{"formula": "Hf3 Se8 Sn1", "sg": "P-3m1", "xc": "LDA", "remark": "doubtful: it includes the strain energy of another functional's geometry", "energy of mixing from SnSe2 and HfSe2 in the P-3m1 structure [meV/atom]": 46.03}